{"compound": "Mn2SCl2", "space_group": "C2/m", "system": "neutral Cl vacancy, 30-atom cell", "method": "r²SCAN+rVV10", "average outward relaxation of the first-neighbor shell around the defect [Å]": 0.239, "maximum host-atom displacement [Å]": 0.247}